- amorphous InGaZnO4 quenched at 3 K/ps, O atom (bonded to 2 In and 1 Zn at 1.93 to 2.10 Å), defect-free, melt-quenched sample 3: r2SCAN with semicore states (remark: such values missed their lab check; a learned potential made the glass) quadrupole coupling C_Q of ¹⁷O 4.28 MHz
- In-Ga-O in the amorphous phase (In:Ga at. ratio 1:5), O atom (bonded to 1 In and 2 Ga; 2.90 Å from the defect) at an O vacancy (charge 0; the missing O was bonded to 3 Ga; nearest metals Ga at 1.5 Å, Ga at 1.6 Å, Ga at 2.2 Å, Ga at 3.5 Å and Ga at 3.9 Å): r2SCAN (remark: such values missed their lab check; a learned potential made the glass) quadrupole coupling C_Q of ¹⁷O 4.89 MHz, field-gradient asymmetry η 0.25
- amorphous phase of In-Ga-Zn-O with 10:1:1 cation stoichiometry, O atom (bonded to 3 In; 2.76 Å from the defect) at an O vacancy (charge +2; the missing O was bonded to 3 In and 1 Zn; nearest metals In at 2.5 Å, In at 2.5 Å, In at 2.6 Å, Zn at 2.7 Å and In at 3.3 Å): LAK on r2SCAN geometries (remark: such values missed their lab check; a learned potential made the glass) quadrupole coupling C_Q of ¹⁷O 4.96 MHz
- amorphous In-Ga-Zn oxide (In:Ga:Zn = 2:1:1), O atom (bonded to 2 In and 1 Zn at 1.90 to 2.06 Å), defect-free, quenched sample 1: LAK on r2SCAN geometries (remark: such values missed their lab check; a learned potential made the glass) quadrupole coupling C_Q of ¹⁷O 4.38 MHz
- amorphous phase of In-Ga-Zn-O with 1:3:2 cation stoichiometry, O atom (bonded to 2 In and 2 Ga; 3.56 Å from the defect) at an O vacancy holding one H (charge +1; as H on metal; the missing O was bonded to 2 In, 1 Ga and 1 Zn; nearest metals In at 2.1 Å, In at 2.2 Å, Ga at 2.2 Å, Zn at 2.6 Å and Zn at 3.6 Å): HSE06 on r2SCAN geometries (remark: such values missed their lab check; a learned potential made the glass) quadrupole coupling C_Q of ¹⁷O 2.93 MHz
- amorphous In-Ga-Zn oxide (In:Ga:Zn = 1:2:1), O atom (bonded to 1 Ga and 2 Zn; to 1 Ga and 3 Zn without the defect; 3.81 Å from the defect) at an O vacancy (charge +2; the missing O was bonded to 3 Ga; nearest metals Ga at 2.0 Å, Ga at 2.1 Å, Ga at 2.2 Å, Zn at 2.7 Å and Zn at 3.1 Å): r2SCAN (remark: such values missed their lab check; a learned potential made the glass) quadrupole coupling C_Q of ¹⁷O 3.28 MHz, field-gradient asymmetry η 0.60
- amorphous In-Zn oxide (In:Zn = 5:1), O atom (bonded to 4 In; 2.92 Å from the defect) at an O vacancy holding two H (charge 0; as two H on metals; the missing O was bonded to 3 In; nearest metals In at 2.0 Å, In at 2.1 Å, In at 2.3 Å, In at 2.8 Å and In at 3.3 Å): LAK on r2SCAN geometries (remark: such values missed their lab check; a learned potential made the glass; the sign means little, as η is near 1) quadrupole coupling C_Q of ¹⁷O 1.05 MHz
- amorphous Ga2O3, O atom (bonded to 3 Ga; 2.89 Å from the defect) at an O vacancy (charge +2; the missing O was bonded to 3 Ga; nearest metals Ga at 2.0 Å, Ga at 2.1 Å, Ga at 2.7 Å, Ga at 3.0 Å and Ga at 3.0 Å): HSE06 on r2SCAN geometries (remark: such values missed their lab check; a learned potential made the glass; the sign means little, as η is near 1) quadrupole coupling C_Q of ¹⁷O -3.70 MHz
- amorphous In2O3, O atom (bonded to 3 In; 2.89 Å from the defect) at an O vacancy holding one H (charge +1; as H on metal; the missing O was bonded to 3 In; nearest metals In at 2.2 Å, In at 2.2 Å, In at 2.3 Å, In at 3.8 Å and In at 3.8 Å): HSE06 on r2SCAN geometries (remark: such values missed their lab check; a learned potential made the glass) quadrupole coupling C_Q of ¹⁷O 5.86 MHz
- amorphous In-Ga-Zn oxide (In:Ga:Zn = 2:1:2), O atom (bonded to 2 In and 1 Ga at 1.81 to 2.13 Å), defect-free, quenched sample 4: HSE06 on r2SCAN geometries (remark: such values missed their lab check; a learned potential made the glass) quadrupole coupling C_Q of ¹⁷O 5.59 MHz
- amorphous phase of In-Ga-Zn-O with 4:2:3 cation stoichiometry, O atom (bonded to 2 In and 1 Zn; to 2 In and 2 Zn without the defect; 1.64 Å from the defect) at interstitial H (charge -1; as a hydroxyl; nearest metals In at 2.6 Å, In at 2.8 Å, Zn at 2.8 Å, In at 2.9 Å and Zn at 3.0 Å): LAK on r2SCAN geometries (remark: such values missed their lab check; a learned potential made the glass; it may ionize in a larger cell; metals trap two of the electrons, and in HSE06 such forms are almost never as stable as charge +1) quadrupole coupling C_Q of ¹⁷O -3.24 MHz
- amorphous phase of In-Ga-Zn-O with 1:1:2 cation stoichiometry, O atom (bonded to 1 In, 1 Ga and 2 Zn at 1.95 to 2.48 Å), defect-free, melt-quenched sample 6: HSE06 on r2SCAN geometries (remark: such values missed their lab check; a learned potential made the glass) quadrupole coupling C_Q of ¹⁷O -4.19 MHz
- amorphous In-Ga-Zn oxide (In:Ga:Zn = 5:1:3), O atom (bonded to 3 In and 1 Zn; 3.39 Å from the defect) at an O vacancy (charge 0; the missing O was bonded to 3 In and 1 Zn; nearest metals In at 1.7 Å, In at 1.8 Å, In at 2.7 Å, Zn at 2.7 Å and In at 3.6 Å): LAK on r2SCAN geometries (remark: such values missed their lab check; a learned potential made the glass; the sign means little, as η is near 1) quadrupole coupling C_Q of ¹⁷O 2.13 MHz
- In-Zn-O in the amorphous phase (In:Zn at. ratio 1:3), O atom (bonded to 2 In and 2 Zn; 3.14 Å from the defect) at interstitial H (charge +1; as a hydroxyl; nearest metals Zn at 2.5 Å, Zn at 2.5 Å, Zn at 2.6 Å, Zn at 2.6 Å and Zn at 2.6 Å): LAK on r2SCAN geometries (remark: such values missed their lab check; a learned potential made the glass; includes a lasting rearrangement of the glass) quadrupole coupling C_Q of ¹⁷O 1.58 MHz
- amorphous phase of In-Ga-Zn-O with 3:1:2 cation stoichiometry, O atom (bonded to 1 In, 2 Ga and 1 Zn at 1.82 to 2.26 Å), defect-free, melt-quenched sample 2: r2SCAN (remark: such values missed their lab check; a learned potential made the glass) quadrupole coupling C_Q of ¹⁷O -2.98 MHz, field-gradient asymmetry η 0.65